Computed values

| compound | symmetry | functional | calculated onset above band gap [eV] | onset of direct absorption at 10 per μm [eV] | direct absorption at 589 nm [per μm] | efficiency of an ideal solar cell 0.5 μm thick by direct absorption [%] |
|---|---|---|---|---|---|---|
| KCa₂AcTe₄ | P2/m | r²SCAN+rVV10 shifted to the HSE06 gap | 1.04 | 3.00 | 0.017 | 5.8 |